Calculated properties

We ran HSE06 on r²SCAN geometries on an O atom (bonded to 2 Ga and 1 Zn at 1.85 to 2.07 Å) in a-InGaZnO4 cooled at a rate of 3 × 10¹² K/s (quenched sample no. 8, free of defects) (remark: such values missed their lab check; a learned potential made the glass; the sign means little, as η is near 1) and found that its NQCC C_Q for ¹⁷O is 2.66 MHz.